Simulation summary

With DD-r2SCAN, we obtain for Sc on Si's site next to Sc on Si's site in 4H-SiC in P63mc (on the quasi-cubic site of Si and the quasi-cubic site of Si, net spin 0 μB at charge 0 and 1 μB at charge -1, in a metastable form at charge -1) (remark: the spin is unsure; may be a broken-symmetry spin state; such barriers missed their lab check, and real ones can be far lower) a Marcus barrier for hole capture in charge state -1 of 0.05 eV.
With DD-r2SCAN, we obtain for a nitrogen interstitial defect in bixbyite indium sesquioxide (spin-polarized, total moment 0 μB at charge state +3 and 1 μB at charge state +2) (remark: other motions may carry the capture; such barriers missed their lab check, and real ones can be far lower) an electron capture barrier from Marcus theory (initial charge state +3) of 0.09 eV.
Calculations on an iron interstitial defect paired with substitutional germanium in diamond cubic silicon (spin-polarized, total moment 3 μB at charge state +1 and 2 μB at charge state 0) with DD-r2SCAN (remark: the pair isn't bound at some charges; such barriers missed their lab check, and real ones can be far lower) yield an electron capture barrier from Marcus theory (initial charge state +1) of 0.67 eV and a Marcus barrier for hole capture in charge state 0 of 0.51 eV.
With r2SCAN, we obtain for a copper dopant on a zirconium site in monoclinic zirconium oxide in P2₁/c (spin-polarized, total moment 1 μB at charge state -2 and 0 μB at charge state -3) (remark: the host also self-traps holes; such barriers missed their lab check, and real ones can be far lower) a Marcus barrier for hole capture in charge state -3 of 1.49 eV.